DFT results

* RbNdW2O8 in C2/c: r2SCAN meta-GGA vibrational Helmholtz free energy at 50 K 67 meV per atom, vibrational Helmholtz free energy at 100 K 64 meV per atom, vibrational Helmholtz free energy at 200 K 53 meV per atom, vibrational Helmholtz free energy at 298 K 34 meV per atom, vibrational Helmholtz free energy at 600 K -61 meV per atom, vibrational Helmholtz free energy at 1000 K -241 meV per atom
* SbSe₂ in C2/m: r2SCAN+rVV10 vibrational Helmholtz free energy at 50 K 21 meV per atom, vibrational Helmholtz free energy at 100 K 14 meV per atom, vibrational Helmholtz free energy at 200 K -13 meV per atom, vibrational Helmholtz free energy at 298 K -52 meV per atom, vibrational Helmholtz free energy at 600 K -216 meV per atom, vibrational Helmholtz free energy at 1000 K -492 meV per atom